Computed values

## wolframite-type FeWO4
DFT (r2SCAN) results
mean distance from the Fe site to its 6 nearest neighbours: 2.081 Å

## FeInO4 (P21/c)
DFT (r2SCAN) results
mean distance from the Fe site to its 6 nearest neighbours: 1.867 Å